First-principles data

LDA predicts that RbAuICl (R3m) (remark: doubtful) has a hole mass (harmonic mean over directions) of 1.871 m_e.
BEEF-vdW gives HfTiPtSe<sub>6</sub> (P3m1, No. 156) a volume of 26 Å³ per atom.
WC gives LaMoN<sub>3</sub> (Ama2, No. 40) (remark: doubtful: it includes the strain energy of another functional's geometry) a formation energy of -1.0 eV per atom.
r²SCAN predicts that Cs<sub>2</sub>TlInF<sub>6</sub> (Fm-3m, No. 225) has a volume of 21 Å³ per atom.
HSEsol predicts that Sc<sub>2</sub>GeTe (P6<sub>3</sub>/mmc, No. 194) has a density of states within about 0.2 eV of the Fermi level of 0.119 states/eV per atom.
r²SCAN+D3(BJ) gives TiPt<sub>2</sub>Se<sub>5</sub>Te (Cm, No. 8) (in the ZrPt<sub>2</sub>Se<sub>5</sub>Te lattice) a mean distance to the nearest neighbour of 2.517 Å and a mean distance from the Ti site to its 8 nearest neighbours of 2.802 Å.
HSE06 gives Ag<sub>2</sub>CdHfS<sub>2</sub>Te<sub>2</sub> (Fmm2, No. 42) a calculated band gap of 1.4 eV.
PBEsol predicts that Ga<sub>4</sub>P<sub>3</sub>Sb (P-43m, No. 215) has a volume of 22 Å³ per atom.